First-principles data

According to derived from the RPA on the volume (on r²SCAN's orbitals), LiNbO3-type zinc metastannate in R3c, rhombohedral has a density by the RPA of 6.90 g/cm³.
According to r2SCAN, WRe3C4 in P-6m2 has a shear modulus of 299 GPa and a Young's modulus of 725 GPa.
At the r²SCAN+U+rVV10 level, I11Mn2Rb7 in Pc, monoclinic shows a computed band gap of 3.6 eV.
According to r2SCAN, LaNb6Ga4B8 in Cmmm (no spin) has a volume of 14 Å³ per atom.
According to PBEsol, Pt5ScV4 in P4/m, tetragonal has a density of 14.14 g/cm³, an energy above competing phases of 73 meV/atom and a states at Fermi level of 1.09 per eV per atom.
At the r²SCAN+rVV10 level, Bi2IrO5 in Pm, monoclinic shows an energy of formation of -1.2 eV per atom.
At the r²SCAN+U level, BaCuFeO3 in Pna2_1, orthorhombic shows a volume of 18 Å³ per atom.
At the a photovoltaic cell's simulation (drift-diffusion, with HSE06's gap and AMSET on r²SCAN's bands) level, Bi2Sr4Te in I-42d, tetragonal (light: sun, lifetime: 1, gap: HSE06, bands: semilocal) shows a cell efficiency in sunlight of 12.7 %, an open-circuit voltage in sunlight of 0.50 V, a short-circuit current per watt in sunlight of 363 mA/W and a fill factor in sunlight of 71 %.
At the r2SCAN level, BaIr3La5 in C2/m, monoclinic shows an energy of formation of -0.6 eV per atom.
At the r2SCAN level, Os3Si2TiZr3 in P-62m, hexagonal shows an energy of formation of -0.8 eV per atom.
At the r2SCAN level, N12NaNi2SrTi8 in C2/m, monoclinic (remark: the magnetic order is undecided) shows a net moment of 0.1 μB per atom.
According to r²SCAN+U, Cu2La2O5 in Pnma, orthorhombic has a largest atomic moment of 0.63 μB, a magnetisation of 0.00 T and a lead of parallel spins over the best other order of -31 meV per magnetic atom.
At the r2SCAN level, As2Ca3Mg2S2 in R3m, rhombohedral shows a volume of 24 Å³ per atom.
According to r²SCAN+U, LaMnO4Rh in P2_1, monoclinic has a density of 6.88 g/cm³ and an energy above competing phases of 106 meV/atom.
At the r2SCAN level, C2MnY in Amm2, orthorhombic shows a shear modulus of 99 GPa and a Young's modulus of 242 GPa.
At the HSE06 level, BeMoN4WZn in R3m, rhombohedral shows a computed least direct gap of 1.21 eV.